First-principles data

Within LDA, CsRbH2 [P4/mmm] is found to have a bulk modulus of 13 GPa. Within PBEsol, NaTl-type LiZn [Fd-3m] is found to have a bulk modulus of 49 GPa. Be2C [Fm-3m] was studied in PBEsol, where its bulk modulus equals 207 GPa. Within r²SCAN, the niobium carbide NbC [No. 194] (in the unit cell of NbN) is found to have a bulk modulus of 371 GPa. Measurements on unstrained NbC (Fm-3m) find a bulk modulus of 296 GPa.